r2SCAN+rVV10 run on t-phase Hf0.25Zr0.75O2 (space group P42/nmc) with 6.25 cation% Si, relaxed lattice parameters and positions (zero stress), one Zr23Hf7Si2O64 SQS, no configurational averaging (remark: this method missed its lab check; the tetragonal cell is distorted, and is tetragonal only on average) finished: orientationally averaged static dielectric constant, clamped cell = 46.8, smallest principal component of the clamped static dielectric tensor = 19.6, ε2^S (static, ε1^S ≤ ε2^S ≤ ε3^S, principal values) = 51.1, maximum principal value of the clamped static dielectric tensor (constant strain) = 69.7
r2SCAN on r2SCAN+rVV10 geometries run on TiSi2O6 in the amorphous state, reaction Si-O + NH3 → Si-NH2 + H-O of one molecule with one Si-O bond, for the bond with the lowest-lying transition state identified (remark: barely checked against measurements; a learned potential made the glass; probably about 0.2 eV too low, to judge by coupled cluster on molecules; the search is unsure in glasses with a metal; includes the molecule's move from another atom, where it may react more easily) finished: barrier to reaction from the molecule's energetically most favourable state beside the bond = 1.05 eV
rev-vdW-DF2 run on reaction Ru(C6H6)(chd)* → Ru(chd)* + C6H6* on Al-terminated RuAl(100) precovered with 22.3 Ru per nm², 1.61 nm² cell, chd: 1,3-cyclohexadiene (remark: this method missed its lab check on clean surfaces' barriers; the saddle has no imaginary mode on a rigid slab; the program warned about an electronic state; the search may have missed a lower arrangement of the layer; an earlier saddle may be higher) finished: ETS − E(gas-phase reactant) = -6.68 eV
r2SCAN run on amorphous In-Ga-O with In:Ga = 3:1, In atom (bonded to 6 O; 2.99 Å from the defect) at interstitial H (charge +1; as a hydroxyl; nearest metals In at 2.7 Å, In at 2.7 Å, In at 2.8 Å, In at 2.9 Å and In at 3.0 Å) (remark: such values missed their lab check, which had only other elements; a learned potential made the glass; includes a lasting rearrangement of the glass) finished: nuclear quadrupole interaction constant C_Q(¹¹⁵In) = 311 MHz, electric-field-gradient (EFG) asymmetry η = 0.59
PBEsol ΔSCF on r2SCAN+rVV10 geometries run on pristine cobalt (0001) substrate, surface Co atom (bonded to H and 9 Co; level with the adsorbate-free surface's top heavy atom; one of 4 alike) beside reacted H2Se (split into Se (on Co) and 2 × H (on Co)), surface coverage 1.19 nm⁻² (remark: its lab check passed, but had no case like this; other products may be lower; about the mean of a spin-split line) finished: XPS chemical shift of Co 2p3/2 from the substrate component = -0.15 eV
r2SCAN run on amorphous Ga2O3, Ga atom (bonded to 5 O; 4.00 Å from the defect) at an O vacancy holding one H (charge -1; as H on metal; the missing O was bonded to 3 Ga; nearest metals Ga at 1.4 Å, Ga at 1.5 Å, Ga at 2.6 Å, Ga at 2.8 Å and Ga at 3.4 Å) (remark: such values missed their lab check; a learned potential made the glass; the structure isn't a minimum in HSE06; metals trap two of the electrons) finished: ⁷¹Ga QCC (C_Q) = -16.5 MHz, electric-field-gradient (EFG) asymmetry η = 0.15
HSE06-D3(BJ)//r2SCAN+rVV10 run on CuCl2(001) facet, reaction Cu* + dmpe(g) → Cu(dmpe)* (dmpe = 1,2-bis(dimethylphosphino)ethane) at a top Cu atom (originally bonded to 4 Cl), 1.67 nm² surface cell (remark: not checked against measurements; a lower magnetic state may exist; a state may be metastable; its electronic state is in doubt) finished: reaction energy of ligand uptake = -1.60 eV
harmonic transition-state theory on RPBE//rev-vdW-DF2 run on reaction Rh(EtCp)(cod)* → Rh(cyclo[CH2CH2CHCHCH2CHCHCH])(EtCp)* + H* on Rh(111) precovered with 7.6 O per nm², 1.57 nm² cell, cod: 1,5-cyclooctadiene (remark: the layer has a lower arrangement that the search missed; the layer rearranges into a higher form than its reference, and a lower one may exist; the search may have missed a lower arrangement of the layer; any barrier to entering the layer is left out; may be too fast, as any rise to the separated fragments isn't counted) finished: common logarithm of the reaction probability per surface collision from the gas phase at 300 °C, layer blocking not included = -19.8